Computed values

CsSeO2F [Pnma] was studied in DD-RSH-CAM, where its theoretical DD-RSH-CAM band gap equals 6.33 eV.